Formula; Space group; Case; Functional; Remark; Electron effective mass [m_e]; experiment
CuGaI4; I-4; +2.25% biaxial strain in the (001) plane, other dimensions held; GLLB-SC; -; 0.94; -
SnHf3O8; P3m1; -; DFT (PBEsol); -; 1.20; -
BiPSe4; Cmcm; -; DFT (r2SCAN); -; 0.72; -
ordered AlP0.6Sb0.4; R3m; -; WC; -; 0.34; -
W3MoS4Se4; P3m1; ε = +2.4% along [1-100], all other strain components zero; GFN1-xTB (tight binding); doubtful; 1.04; -
SnSb2Te4; -; sheet, +1.5% biaxial strain in its plane; DFT (PBE); -; 0.10; -
InGaAl4N6; P3m1; biaxially strained by +1.5% in the (0001) plane; DFT (PBEsol); -; 0.27; -
AsTaO4; Cmmm; keeping the SbTaO4 lattice; DFT (PBE); -; 0.51; -
ZnCdSSe; Pm; uniaxially strained by -2% along [010]; DFT (PBEsol); -; 0.10; -
cubic BaZrO3; -; at p = 9 GPa; DFT (PBE); -; 0.48; -
CrI2; P21; ε = -3% along [100], all other strain components zero; PBE+D3(BJ); doubtful: the gap is so narrow that the bands may be inverted; 0.84; -
Si2CN4; Aea2; biaxially strained by -1% in the (001) plane; GFN1-xTB (tight binding); -; 1.71; -
Zn3GeO4; R3m; -; DFT (LDA); doubtful: the gap is so narrow that the bands may be inverted; 0.16; -
ZnSiO3; Ibam; +1% uniaxial strain along [010]; GLLB-SC; -; 0.52; -
Cd6S2Se3Te; P3m1; -; DFT (r2SCAN); -; 0.10; -
MgLu2O4; I4/mmm; keeping the MgSc2O4 lattice; DFT (PBEsol); -; 0.36; -
GaAl2BSb4; Pmm2; -; DFT (LDA); doubtful: the gap is so narrow that the bands may be inverted; 0.14; -
PbSe2O5; P21/c; -; DFT (PBEsol); doubtful; 1.85; -
MgCdZnO3; P3m1; -; DFT (r2SCAN); -; 0.23; -
ordered MoS0.5Se1.5; P-3m1; -; DFT (LDA); -; 0.57; -
PbGeSi2O8; P3m1; -; revTPSS; -; 0.64; -
ZrSSe; -; ultrathin sheet; DFT (PBEsol); -; 0.93; -
TlBr; F-43m; keeping the TlCl lattice; DFT (PBEsol); -; 0.62; unstrained TlBr (Pm-3m): electron mass = 0.52 m_e (polaron mass, low temperature, cyclotron resonance)
CsRbPb2I6; P4/mmm; -; DFT (PBEsol); -; 0.15; -
YScTa2O8; P2; biaxially strained by +0.5% in the (001) plane; DFT (LDA); -; 1.77; -
NaLiAl2O4; Pc; +2% equibiaxial strain in (100), other strain components zero; WC; -; 0.44; -
CuGaAsCl; I212121; -; PBE+D3(BJ); -; 0.10; -
rock-salt AgBr; Fm-3m; -; r²SCAN+D3(BJ); -; 0.22; electron mass = 0.29 m_e
ScB7N8; Cm; -; r²SCAN+rVV10; doubtful; 3.34; -
Hf2TiO6; P-3m1; -; DFT (PBEsol); -; 1.83; -
InGa2BN4; P3m1; at 12 GPa; rev-vdW-DF2; -; 0.22; -
Sr2HfTiO6; P4/mmm; biaxially strained by +3% in the (110) plane; DFT (PBE); -; 0.72; -